DFT results

Compound	Symmetry	Case	Method	Remark	Result
VP	-	(10-10) film, about 8 Å thick, with As for the outermost P	DFT (PBEsol)	-	mean distance to the nearest neighbour 2.343 Å; height between the outermost atoms 7.636 Å; distance from a replaced site to the nearest atom of the rest of the film 2.504 Å
platinum(IV) sulfide (PtS2)	P-3m1	free-standing 2D crystal, number of layers: 5	PBE+D3(BJ)	-	mean distance to the nearest neighbour 2.394 Å; height between the outermost atoms 21.30 Å; mean spacing of the layers 4.712 Å
MoSeTe	P-3m1	free-standing 2D crystal, number of layers: 3	rev-vdW-DF2	-	mean distance to the nearest neighbour 2.610 Å; height between the outermost atoms 17.06 Å; mean spacing of the layers 6.785 Å
Ti3Pt2NiGe3	I-4m2	(100) surface, 4.1 Å film	DFT (PBE)	-	mean distance to the nearest neighbour 2.461 Å; distance between the film's outermost nuclei 2.999 Å; shortest distance between two atoms 2.269 Å
Fe2CoAu (110)	Pmmm	6.5 Å thick layer	DFT (PBE)	-	mean distance to the nearest neighbour 2.444 Å; distance between the film's outermost nuclei 4.536 Å; shortest distance between two atoms 2.336 Å
Nb2Cr2CN	P4mm	(110) surface, 8.5 Å film	DFT (LDA)	doubtful	mean distance to the nearest neighbour 2.003 Å; distance between the film's outermost nuclei 6.806 Å; shortest distance between two atoms 1.922 Å
HfSiC2 (11-20)	P6_3mc	6.6 Å thick layer	DFT (PBE)	-	mean distance to the nearest neighbour 1.916 Å; distance between the film's outermost nuclei 5.202 Å; shortest distance between two atoms 1.789 Å
Hg4ZnTe5 (100)	I-4m2	4.6 Å thick layer	DFT (PBE)	-	mean distance to the nearest neighbour 2.741 Å; distance between the film's outermost nuclei 2.895 Å; shortest distance between two atoms 2.602 Å